[PBEsol] Si: silicon with 3 B, 1 N and 1 H added, and 3 Si removed, in charge state −2, structure 9b799a: E_rel (start = 0) = 0.43 eV